First-principles data

At the DFT-r2SCAN level, Sr3LaGa2Ir2As2O6 in P4mm shows a formation energy per atom of -2.1 eV/atom.